Computed values

Formula; Space group; Functional; Result
Y5TaRu6; Immm; r2SCAN; "4d-projected local density of states at the Fermi level per eV per yttrium atom 0.33; 5d-projected local density of states at the Fermi level per eV per tantalum atom 0.45; 4d-projected local density of states at the Fermi level per eV per ruthenium atom 0.42"
NbV2; P63/mmc; r2SCAN; "4d-projected local density of states at the Fermi level per eV per niobium atom 0.47; 3d-projected local density of states at the Fermi level per eV per vanadium atom 0.80"
Zr3RuGa3Ge2; P-62m; r2SCAN; "4d-projected local density of states at the Fermi level per eV per zirconium atom 1.24; 4d-projected local density of states at the Fermi level per eV per ruthenium atom 0.38; 4s-projected local density of states at the Fermi level per eV per gallium atom 0.038; 4p-projected local density of states at the Fermi level per eV per gallium atom 0.19; 4s-projected local density of states at the Fermi level per eV per germanium atom 0.025; 4p-projected local density of states at the Fermi level per eV per germanium atom 0.13"
Ru9Zn7Sb8; Fm-3m; r2SCAN; "4d-projected local density of states at the Fermi level per eV per ruthenium atom 0.84; 3d-projected local density of states at the Fermi level per eV per zinc atom 0.019; 5s-projected local density of states at the Fermi level per eV per antimony atom 0.016; 5p-projected local density of states at the Fermi level per eV per antimony atom 0.067"